DFT results

Crystal & Symmetry & Method & Remark & Result \\
\hline
Sc₆AlN₇ & No. 71 & HSE06 & without LO-TO splitting & highest optical phonon frequency at Γ 733 cm-1 \\
Ir₃Zn & No. 65 & HSE06 & - & mean atomic volume 14 A^3/atom \\